{"compound": "SiO2 (amorphous, surface OH: 4.1 nm⁻²)", "system": "band of the antisymmetric Si-O stretch of O bonded to two Si (the lower in wavenumber of 2 such; one mode per cell) at the reacting site after the step O-H* + O-SiH3* → (O)2SiH2* + H2 (earlier: SiH3(NiPr2) binds at O-H and loses NiPr2 as HNiPr2), in-plane cell area of 1.5 nm²", "method": "PBEsol", "remark": "not checked against measurements; one small patch, and a learned potential made the glass; the product may have lower forms; rough, from few k-points", "infrared intensity (per cell, summed over both in-plane directions) [km/mol]": 150}
{"compound": "OH-terminated wz-CoO(0001), 5.7 bridge-bonded OH per nm², a model for cobalt's native oxide", "system": "Mo(CO)6 adsorbed, A = 1.40 nm² per cell", "method": "r2SCAN+rVV10", "remark": "not checked against measurements", "molecular adsorption energy (negative if bound) [eV]": -0.63}
{"compound": "p(2×2)-O/Ir(111) (0.25 ML, fcc hollow)", "system": "Cl atom (in CH3AlCl; bonded to Al) of reacted AlMe2Cl (split into CH3AlCl (on Ir and O) and CH3 (on O)), adsorption density 0.98 nm⁻²", "method": "r2SCAN ΔSCF on r2SCAN+rVV10 geometries", "remark": "its lab check passed, but had no case like this; other products may be lower", "core-level Cl 2p3/2 binding energy (from the Fermi level, calibrated to one measured line) [eV]": 198.41}
{"compound": "reaction Sc(acac)3* → Sc(acac)2* + acac* on Sc/Si-terminated ScSi(010) (axes c < a < b)", "system": "acac: acetylacetonate", "method": "rev-vdW-DF2", "remark": "this method missed its lab check; the program warned about an electronic state", "activation barrier from the adsorbed reactant [eV]": 0.88, "energy of the transition state relative to the gas-phase reactant [eV]": -4.54}
{"compound": "monoclinic HfO2", "space_group": "P21/c, no. 14", "system": "O-site F, three-coordinate oxygen site, charge state +1, defect density 1 × 10^20 cm^-3, at 300 K, within the RTA, without electron-phonon scattering", "method": "r2SCAN + T-matrix and Boltzmann transport", "remark": "this method missed its lab check on dopants that give free carriers; the defect's scattering is probably a little low; the host's anharmonic force constants fit less well than usual", "phonon frequency (below which 50% of the heat is carried) [THz]": 2.3, "phonon mean free path (below which 50% of the heat is carried) [nm]": 42}
{"compound": "unsupported ultrathin film of alpha-phase Al2O3 (corundum, R-3c) consisting of 12 cation layers parallel to (10-10)", "system": "bare slab, Miller indices for a 4.8 × 4.8 × 13.0 Å cell", "method": "r2SCAN+rVV10", "remark": "not checked against measurements", "mean bond length in cation layer 1 (counted from the surface, mean of both faces) [Å]": 1.806, "mean bond length in cation layer 2 (counted from the surface, mean of both faces) [Å]": 1.876, "mean bond length in cation layer 3 (counted from the surface, mean of both faces) [Å]": 1.889, "mean bond length in cation layer 4 (counted from the surface, mean of both faces) [Å]": 1.897, "mean bond length in cation layer 5 (counted from the surface, mean of both faces) [Å]": 1.901, "mean bond length in cation layer 6 (counted from the surface, mean of both faces) [Å]": 1.898}
{"compound": "amorphous Al2O3 film on a monolayer of MoS2", "system": "Al atom (bonded to 4 O at 1.72 to 1.81 Å; 1.9 Å into the amorphous Al2O3 from the interface) in a stack", "method": "PBEsol ΔSCF on HSE06+D3(BJ) geometries", "remark": "atoms' shifts narrowly missed their lab check; one small model of the interface; the frozen core made Al's shifts 12% off in test molecules", "core-level Al 2p binding-energy shift (relative to the mean line inside the amorphous Al2O3) [eV]": 0.62, "initial-state part of the Al 2p shift (relative to the mean line inside the amorphous Al2O3) [eV]": 0.61, "final-state (screening) part of the Al 2p shift (relative to the mean line inside the amorphous Al2O3) [eV]": 0.01}
{"compound": "reaction Ni(CH2CHCH2)(Cp)* → Ni(cyclo[CCHCHCHCH])(CH2CHCH2)* + H* on Al/Ni-terminated NiAl(110) precovered with 12.8 Al per nm²", "system": "in-plane cell area 0.94 nm²", "method": "RPBE//rev-vdW-DF2", "activation barrier from the adsorbed reactant [eV]": 1.08, "energy of the transition state relative to the gas-phase reactant [eV]": 1.11}
{"compound": "reaction MoCp(CO)2(NO)(g) + 4 HCOOH(g) → Mo(s) + 11 CO(g) + 13/2 H2(g) + 1/2 N2(g)", "method": "CCSD(T) with measured sublimation enthalpies", "reaction enthalpy at 298 K [eV]": 5.04}
{"compound": "BH3 on a clean silicon (100) surface, p(2×2) reconstruction with asymmetric (buckled) dimers", "system": "undissociated, 0.85 molecules/nm²", "method": "r2SCAN+rVV10", "remark": "this method missed its lab check; partly dissociated, with a bond stretched by over 18%; counts from the monomer, though the vapour can be largely dimers", "adsorption energy (negative if bound) [eV]": -2.19}
{"compound": "gaseous RhCp(SMe2)", "system": "name: (cyclopentadienyl)(dimethyl sulfide)rhodium", "method": "PBE0-D3(BJ)//ωB97X-D3(BJ)", "remark": "not checked against measurements; a ground state's spin is unsure", "vertical ionization energy [eV]": 6.01, "adiabatic ionization energy [eV]": 5.75, "vertical electron affinity [eV]": 0.19, "adiabatic electron affinity [eV]": 0.63}
{"compound": "In2O3 with an amorphous structure", "system": "O atom (bonded to 4 In at 2.10 to 2.29 Å), quenched, defect-free, sample ID 2", "method": "HSE06 on r2SCAN geometries", "remark": "such values missed their lab check; a learned potential made the glass; the sign means little, as η is near 1", "quadrupole coupling C_Q of ¹⁷O [MHz]": 2.19}
{"compound": "bcc W", "system": "Ge substitutional", "method": "r²SCAN", "remark": "the same calculation in PBEsol missed its lab check", "relaxation volume [Å³]": -1.4, "slope of the formation energy with tensile biaxial strain in the (110) plane [meV/%]": 33, "slope of the formation energy with tensile strain under uniaxial stress along [100] [meV/%]": 13}
{"compound": "aqueous reaction Si(CH3)2(OCH2CH3)(CH2OC(O)(C(CH3)(=CH2))) + H2O → Si(OH)(CH3)2(CH2OC(O)(C(CH3)(=CH2))) + CH3CH2OH", "system": "non-ionized species at 1 mol·L⁻¹ in pure water, solvent not modeled explicitly", "method": "DLPNO-CCSD(T)/CBS//B3LYP-D4 plus ωB97M-V/SMD solvation", "remark": "checked against only a few measurements", "Gibbs energy of reaction at 25 °C [kJ/mol]": -9.6}
{"compound": "monoclinic (P21/c) Hf0.5Zr0.5O2 with Mg on 3.12% of the cation sites and compensating vacancies on 1.56% of the O sites", "system": "clamped to the polar phase's (001) plane at +3% biaxial strain, in its own lowest orientation, one quasi-random Zr16Hf15MgO63 cell", "method": "PBEsol", "remark": "not checked against measurements", "shortest edge of the pseudocubic cell [Å]": 5.092, "middle edge of the pseudocubic cell [Å]": 5.184, "longest edge of the pseudocubic cell [Å]": 5.391}
{"compound": "first transition state (TS1) along the pathway by which HCl breaks the Ge–O bond of Ge(OH)2F-OGe(OH)3 (a cluster representing GeO2) in water", "system": "3 further explicit waters, etchant at 1 mol/L, its parts already together, associative path; at this point: Ge-Cl forms", "method": "B3LYP-D4/C-PCM", "Ge-O distance (bond to the leaving group) [Å]": 1.751, "magnitude of the imaginary frequency [cm-1]": 85, "Ge-Cl distance (forming bond) [Å]": 3.360, "angle between the forming bond and the bond to the leaving group [degrees]": 82}
{"compound": "B–N bond scission of BN* to B* + N* over the Si termination of tetragonal WSi2(112)", "method": "r2SCAN+rVV10//rev-vdW-DF2", "remark": "the same calculation in rev-vdW-DF2 missed its lab check; the surface itself rearranges", "activation barrier from the adsorbed reactant [eV]": 1.60}
{"compound": "bare (010) face of beta-Ga2O3", "system": "C atom (in C5HF6O2; bonded to H and 2 C, and to Ga of the surface) of reacted hexafluoroacetylacetone (enol) (split into C5HF6O2 (on Ga and O) and H (on O)), adsorption density 0.73 nm⁻²", "method": "PBEsol ΔSCF on r2SCAN+rVV10 geometries", "remark": "its lab check passed, but had no case like this; the surface is metastable, as it has a lower form; other products may be lower", "core-level C 1s binding energy (from the vacuum level of the adsorbate-free surface, calibrated to one measured line) [eV]": 290.51}
{"compound": "CoSi", "space_group": "P213", "system": "Ar on Co's site", "method": "LAK + defect scattering theory", "remark": "not checked against measurements; only the initial slope, as a whole at.% may add far less; may not be converged with the cell's size", "residual resistivity in the dilute limit [μΩ cm per at.%]": 1810}
{"compound": "product complex of the gas-phase silylation Ta((CH3)3CN)(N(CH3)2)3 + SiH4 → Ta((CH3)3CN)(N(CH3)2)2(SiH3) + HN(CH3)2", "system": "spin multiplicity 1", "method": "ωB97X-D3(BJ)", "H-N distance (bond that the reaction forms) [Å]": 1.02, "H-N Mayer bond order (bond that the reaction forms)": 0.94}
{"compound": "bimolecular oxidative-addition reaction between CuI(g) and HCl(g) producing CuHClI(g)", "method": "ωB97X-D3(BJ)", "remark": "a species has a lower, rearranged form; the path may end in a higher isomer of the product; a species is a high-lying triplet, not what would really form", "Cl-H distance (broken bond, in the product) [Å]": 3.71, "Cl-H Mayer bond order (broken bond, in the product)": 0.03, "Cu-Cl distance (new bond in the product) [Å]": 2.22, "Cu-Cl Mayer bond order (new bond in the product)": 0.66, "Cu-H distance (new bond in the product) [Å]": 1.49, "Cu-H Mayer bond order (new bond in the product)": 0.87}
{"compound": "NHN* → N2* + H* on the N-terminated ε-TaN(10-11) surface", "method": "RPBE//rev-vdW-DF2", "activation barrier from the adsorbed reactant [eV]": 1.31}
{"compound": "initially bare Al(110), after adsorbing 4.4 Br per nm²", "system": "removal of one surface atom as AlBr3(g), 0.90 nm² cell", "method": "rev-vdW-DF2//r2SCAN+rVV10", "remark": "not checked against measurements; an upper bound", "removal energy (at the easiest site found, with any ligands taken from the surface) [eV]": 1.75}
{"compound": "second intermediate in the aqueous cleavage of the Si-N bond of SiH(NH2)2-NHSiH3 (a cluster model of hydrogen-rich nitride or polysilazane) by F⁻", "system": "3 further explicit waters, etchant at 1 mol/L, associative path; at this point: adduct", "method": "ωB97M-V/SMD//B3LYP-D4", "Si-N Wiberg bond order (bond to the leaving group)": 0.39, "intrinsic atomic orbital charge on the central Si [e]": 1.56, "intrinsic atomic orbital charge on the leaving N [e]": -0.97, "Si-F Wiberg bond order (new bond)": 0.47}